{"compound": "Al₄GaAs₅", "space_group": "Imm2", "method": "PBEsol+D3", "remark": "doubtful: it includes the strain energy of another functional's geometry", "formation energy per atom [eV per atom]": -0.40}
{"compound": "CrGe₂S₃", "space_group": "Immm", "system": "-2.4% [001] uniaxial strain", "method": "GGA-PBEsol", "a-axis length [angstrom]": 3.729, "length of lattice vector b [angstrom]": 5.228, "unit-cell edge length c [angstrom]": 10.80, "density [g/cc]": 4.627, "mean NN distance [angstrom]": 2.541, "minimum first-shell distance around Ge [angstrom]": 2.595}
{"compound": "CrTaN₂", "space_group": "P3m1", "system": "ferromagnetic", "method": "SCAN", "net magnetic moment μ [Bohr magnetons per atom]": 0.36}
{"compound": "Mg₃H₄O₅", "space_group": "P3̄m1", "method": "MACE-MPA-0+D3(BJ) (machine-learned potential)", "average volume per atom [Å³ per atom]": 8.3}